compound  space group  case  functional  remark  result
melt-quenched amorphous 50.4Bi2O3·49.6ZrO2  -  -  DFT-r2SCAN  a learned potential made the glass  static dielectric constant 27.150
Am2Pd3AuSi4  P-4m2, #115  -  DFT-r2SCAN  -  field gradient Vzz (Au) -3.08 ×10²¹ V/m²; field gradient's asymmetry (Au) 0.00; quadrupole coupling size (Au) 40.8 MHz; highest NQR line (Au) 20.4 MHz
IrF3(0001) on top of GaAsO4(0001)  -  -  r2SCAN+rVV10  -  work of separation 2.15 J/m²
LiYMo3O8  P3m1  -  r2SCAN+U  -  rms displacement along one axis at 298 K (Li) 0.103 Å; rms displacement along one axis at 298 K (Y) 0.076 Å; rms displacement along one axis at 298 K (Mo) 0.070 Å; rms displacement along one axis at 298 K (O) 0.081 Å
ordered Ge0.3125Si0.6875  P1, #1  -  DFT-r2SCAN  -  hole polaron mass 0.27 m_e
M-type TbTaO4  -  Co on the Ta site, under the most favorable growth conditions for the defect  r2SCAN with HSE06 band edges  -  formation energy with Fermi level at valence band top (charge +2) 0.43 eV
Fd-3m Si(100) on Pnma Ba3GeO(010)  -  -  r2SCAN+rVV10  -  work of separation 2.11 J/m²
LaBN2  P-1, #2  -  GW (G₀W₀@r2SCAN)  -  theoretical least direct gap 3.54 eV; theoretical band gap with spin-orbit coupling 3.38 eV; theoretical least direct gap with spin-orbit coupling 3.54 eV
Sc11Pt4In9  Cmmm, #65  -  DFT-r2SCAN  -  field gradient Vzz (Pt) 24.6 ×10²¹ V/m²; field gradient's asymmetry (Pt) 0.58
pyrochlore In2Ge2O7  -  Cl on the O site, at (0.42, 0.12, 0.12), Wyckoff 48f, defect E_form minimized over allowed chemical potentials  r2SCAN with HSE06 band edges  further charges may be stable  formation energy with Fermi level at valence band top (charge +1) -0.07 eV
MnPd4Au3  I4/mmm, #139  -  r2SCAN + spin-orbit coupling  -  orbital moments (spins along c, Mn) 0.012 μB; orbital moments (spins along a, Mn) 0.016 μB; orbital moments (spins along a, Pd) 0.005 μB
TaSe4Cl6  P-1, #2  -  r2SCAN+rVV10  -  electron density of states mass 3.3 m_e; effective density of conduction states at 300 K 1.5e+20 per cm³; distance to the next conduction band of its spin 0.07 eV; hole mass 6.3 m_e; hole density of states mass 5.0 m_e; effective density of valence states at 300 K 2.8e+20 per cm³
Ag4AuTe5  I4/m, #87  -  r2SCAN+rVV10  -  field gradient Vzz (Au) 5.97 ×10²¹ V/m²; field gradient's asymmetry (Au) 0.00; quadrupole coupling size (Au) 79.0 MHz; highest NQR line (Au) 39.5 MHz
Pt2RhIn  P4/mmm, #123  -  DFT-r2SCAN  -  field gradient Vzz (Pt) -7.11 ×10²¹ V/m²; field gradient's asymmetry (Pt) 0.47
IrPSe  Pca21, #29  -  DFT-r2SCAN  -  field gradient Vzz (Ir) -4.91 ×10²¹ V/m²; field gradient's asymmetry (Ir) 0.62; quadrupole coupling size (Ir) 96.9 MHz; highest NQR line (Ir) 51.5 MHz
C30H44N2O4  P-1  -  r2SCAN+rVV10 shifted to the HSE06 gap  -  Abbe number 4.8
Co8Ga  I4/mmm, #139  -  r2SCAN + spin-orbit coupling  -  magnetic anisotropy constant 0.0078 MJ/m³; magnetic anisotropy energy 0.0006 meV per magnetic atom
Ba2P7Cl  P21/m, #11  -  HSE06 + spin-orbit coupling  -  undoped Seebeck coefficient (900 K) 84 μV/K
3R-CuRhO2  -  Rh self-interstitial  r2SCAN with HSE06 band edges  -  unpaired electrons (charge -1) 0.00
FeRu2Rh9  P4/mmm, #123  -  r2SCAN + spin-orbit coupling  -  magnetic anisotropy constant 0.19 MJ/m³; magnetic anisotropy energy 0.20 meV per magnetic atom
chalcopyrite-type NaPN2  -  -  DFT-r2SCAN  -  refractive indices for light polarised (across c) 1.955; refractive indices for light polarised (along c) 1.939
Sc3Ir  Cmcm  -  DFT-r2SCAN  -  field gradient Vzz (Ir) 20.8 ×10²¹ V/m²; field gradient's asymmetry (Ir) 0.06; quadrupole coupling size (Ir) 411 MHz; highest NQR line (Ir) 206 MHz
CoRh5Ga4  P4/mmm, #123  -  r2SCAN + spin-orbit coupling  -  magnetic anisotropy constant 0.46 MJ/m³; magnetic anisotropy energy 0.38 meV per magnetic atom
Ba6Pd2PtAu  R3, #146  Au-197 Mossbauer data  DFT-r2SCAN  -  quadrupole splitting (Au) -0.55 mm/s; field gradient Vzz (Au) -5.20 ×10²¹ V/m²; field gradient's asymmetry (Au) 0.00